formula & case & method & remark & result \\
\hline
amorphous MoO3 with 4.1 OH per nm² (a model of molybdenum's native oxide), carrying the product of Ru(chd)(CO)3 → Ru(chd)(CO)2* + CO & reaction Ru(chd)(CO)2* + H2 → Ru(chd)(CO)2(H2) (which leaves the surface), 1.46 nm² cell, gas at 10 Pa & transition-state theory on optB88-vdW//r2SCAN+rVV10 & not checked against measurements; a spin crossing wasn't calculated; its electronic state is in doubt; no saddle was found; one patch of a glass that a learned potential made; the barrier from the intact adsorbed state is unknown; the precursor's own reaction is doubtful & log10 of the net rate per site in s⁻¹ at 150 °C, ignoring competing reactions -10.1; log10 of the net rate per site in s⁻¹ at 250 °C, ignoring competing reactions -6.7; log10 of the net rate per site in s⁻¹ at 350 °C, ignoring competing reactions -4.3; log10 of the net rate per site in s⁻¹ at 450 °C, ignoring competing reactions -2.7 \\
amorphous Si$_3$N$_4$ with surface densities of 4.3 NH$_2$ and 4.3 NH per nm² & reaction [C8H17O3P]H* + HfCp(NMe2)3 → [C8H17O3P]Hf(C5H5)(NMe2)2* + HNMe2 (HfCp(NMe2)3 = (cyclopentadienyl)tris(dimethylamido)hafnium) at a full inhibitor layer of octylphosphonic acid (bound by OctPO3H2 + NH2* → PC8H18O3* + NH3; 4.3 per nm²), less one molecule per cell,, surface cell area 1.16 nm², p = 10 Pa & transition-state theory on ωB97M-V//r2SCAN+rVV10 & not checked against measurements; its edge-sharing tetrahedra may be unusually reactive; one patch of a glass that a learned potential made; the reference layer relaxed to a lower form; the slab has a lower form; with estimated vibrations & log10 of the net rate per site in s⁻¹ at 150 °C, ignoring competing reactions -12.7; log10 of the net rate per site in s⁻¹ at 250 °C, ignoring competing reactions -11.5; log10 of the net rate per site in s⁻¹ at 350 °C, ignoring competing reactions -10.7 \\
pristine W(110) & reaction Hf(NMe2)4 → C8H23HfN4* + H* (by C-H scission; Hf(NMe2)4 = tetrakis(dimethylamido)hafnium) at a full inhibitor layer of tris(dimethylamino)(methyl)silane (bound by SiMe(NMe2)3 → SiC5H15N2* + C2H6N*; 1.3 per nm²), less one molecule per cell,, surface cell area 1.48 nm², p = 10 Pa & transition-state theory on rev-vdW-DF2//r2SCAN+rVV10 & not checked against measurements; with estimated vibrations & log10 of the net rate per site in s⁻¹ at 150 °C, ignoring competing reactions 4.1; log10 of the net rate per site in s⁻¹ at 250 °C, ignoring competing reactions 4.1; log10 of the net rate per site in s⁻¹ at 350 °C, ignoring competing reactions 4.0 \\
Ge(100) (2×1) reconstructed surface with every dimer atom capped by one H & reaction PCl3 → PCl2* + Cl*, surface cell area 1.28 nm², p = 10 Pa & transition-state theory on optB88-vdW//r2SCAN+rVV10 & r2SCAN+rVV10 missed its lab check on sticking probabilities; a structure isn't fully relaxed; an approximate top, which may be no true saddle; other bonds change too; the product can fall back, so it assumes a further step that takes 1 s; the saddle may be that of another motion & log10 of the net rate per site in s⁻¹ at 150 °C, ignoring competing reactions -10.9; log10 of the net rate per site in s⁻¹ at 250 °C, ignoring competing reactions -8.9; log10 of the net rate per site in s⁻¹ at 350 °C, ignoring competing reactions -8.9; log10 of the net rate per site in s⁻¹ at 450 °C, ignoring competing reactions -9.4 \\
bare Pt(111) & reaction HfCl4 → HfCl3* + Cl* at a full inhibitor layer of pyridine (bound by pyridine → C5H4N* + ½ H2; 4.2 per nm²), 1.67 nm² cell, gas at 10 Pa & transition-state theory on optB88-vdW//r2SCAN+rVV10 & not checked against measurements; the inhibitors move aside, over an unknown barrier; the product can fall back, so it assumes a further step that takes 1 s; with estimated vibrations & log10 of the net rate per site in s⁻¹ at 150 °C, ignoring competing reactions -28.0; log10 of the net rate per site in s⁻¹ at 250 °C, ignoring competing reactions -25.0; log10 of the net rate per site in s⁻¹ at 350 °C, ignoring competing reactions -22.9 \\
amorphous Ta2O5 with 4.7 OH per nm², carrying the product of O-H* + MoCp2H2 → O-MoH(C5H5)2* + H2 & reaction MoH(C5H5)2* + H2 → MoH2(C5H5)* + CpH, 1.27 nm² cell, gas at 10 Pa & transition-state theory on r2SCAN+rVV10 & not checked against measurements; one patch of a glass that a learned potential made; the precursor's own reaction is doubtful; the slab has a lower form & log10 of the net rate per site in s⁻¹ at 150 °C, ignoring competing reactions -20.5; log10 of the net rate per site in s⁻¹ at 250 °C, ignoring competing reactions -16.1; log10 of the net rate per site in s⁻¹ at 350 °C, ignoring competing reactions -13.1; log10 of the net rate per site in s⁻¹ at 450 °C, ignoring competing reactions -10.9 \\
pristine Mo(110) & reaction C2H5S* → C2H5* + S* at a full inhibitor layer of ethanethiol (bound by EtSH → C2H5S* + ½ H2; 5.9 per nm²), 1.54 nm² periodic slab model & transition-state theory on r2SCAN+rVV10 & this method missed its lab check on layers' densities and losses; the loss may only thin the layer; the product can fall back, so it assumes a further step that takes 1 s; the products may lie far above their lowest places; with estimated vibrations & log10 of the net rate per site in s⁻¹ at 150 °C, ignoring competing reactions -0.8; log10 of the net rate per site in s⁻¹ at 250 °C, ignoring competing reactions -0.7; log10 of the net rate per site in s⁻¹ at 350 °C, ignoring competing reactions -0.6; log10 of the net rate per site in s⁻¹ at 450 °C, ignoring competing reactions -0.6 \\
bare NiSi(010) surface, indexed in Pnma with b as the shortest axis & reaction [C4H9S]* + MoO2Cl2 → Cl* + [C4H9S]MoO2Cl at a full inhibitor layer of butanethiol (bound by BuSH → C4H9S* + H*; 4.4 per nm²), less one molecule per cell,, surface cell area 1.13 nm², p = 10 Pa & transition-state theory on rev-vdW-DF2//r2SCAN+rVV10 & not checked against measurements; other bonds change too; the reference layer relaxed to a lower form; the slab has a lower form; with estimated vibrations & log10 of the net rate per site in s⁻¹ at 250 °C, ignoring competing reactions 2.3; log10 of the net rate per site in s⁻¹ at 400 °C, ignoring competing reactions 1.7; log10 of the net rate per site in s⁻¹ at 550 °C, ignoring competing reactions 1.3 \\